DFT results

## Li3MgMnN3 [R-3]
DFT-r2SCAN results
G: 34 GPa
Young modulus: 90 GPa

## Mo4Ta2W3 [P-3m1]
DFT-r2SCAN results
G: 126 GPa
Young modulus: 328 GPa

## defect chalcopyrite Ga2Te4Zn [I-4]
DFT-r2SCAN results
G: 22.1 GPa
Young modulus: 54.6 GPa

## As6Ca5Sn2 [Pbam]
DFT-r2SCAN results
G: 17 GPa
Young modulus: 45 GPa

## Ge2Te3 [P-31m]
DFT-r2SCAN results
G: 11 GPa
Young modulus: 27 GPa

## AlPoSi [R-3m]
DFT-r2SCAN results
G: 16 GPa
Young modulus: 39 GPa

## NbW [Cmmm]
DFT-r2SCAN results
G: 77 GPa
Young modulus: 210 GPa

## Li2NiO8W2 [P-1]
r²SCAN+U results
G: 68 GPa
Young modulus: 172 GPa